Calculated properties

marcasite-type RuAs2 (Pnnm), +2.4% biaxial strain in the (001) plane, other dimensions held; PBEsol; average nearest-neighbor distance: 2.493 Å; min. As–1NN distance: 2.493 Å; largest As–ligand distance in the first coordination shell: 2.564 Å